ωB97X-D3(BJ) gives gaseous Te(vinyl)2 (name: divinyltellurium) a Te-C distance (center to ligand) of 2.087 Å and a C-Te-C angle of 95 degrees.